* threefold-coordinated oxygen vacancy adjacent to Mg in polar HfO2 at Δμ(O) = −2 eV: r2SCAN (Freysoldt) first-electron trap depth 1.43 eV, effective electron correlation energy U 0.480 eV, binding energy Eb 1.64 eV